Computed values

Formula; Symmetry; System; Method; Remark; Surface energy [J/m2]
GeSi₆C; No. 160; (11-20) facet, 7.4 Å film; r²SCAN+SOC; -; 1.36
V3PO7; R3m; (11-20) surface, 4.0 Å film; r²SCAN+D3(BJ)-ATM; doubtful: it includes the strain energy of another functional's geometry; 1.76
FeCoPd2; I4/mmm; (100) surface, 3.7 Å film; EAM (force field); -; 1.79
V₂TaN; No. 12; (001) facet, 8.4 Å film; LDA; doubtful: it includes the strain energy of another functional's geometry; 3.98